Crystal & Case & Method & Remark & C_Q(¹⁷O) [MHz] \\
\hline
a-InGaZnO$_4$ (low density, 4.75 g/cc) & O atom (bonded to 2 Ga and 1 Zn at 1.85 to 1.91 Å), defect-free, melt-quenched sample 2 & LAK on r²SCAN geometries & such values missed their lab check; a learned potential made the glass & 5.13 \\
amorphous In-Ga-Zn-O (In:Ga:Zn = 1:2:1) & O atom (bonded to 1 In and 2 Ga; 2.74 Å from the defect) at interstitial H (charge -1; as a hydroxyl; nearest metals Ga at 2.4 Å, Zn at 2.5 Å, Zn at 2.5 Å, In at 2.6 Å and Ga at 2.8 Å) & LAK on r²SCAN geometries & such values missed their lab check; a learned potential made the glass; metals trap two of the electrons, and in HSE06 such forms are almost never as stable as charge +1 & 4.31 \\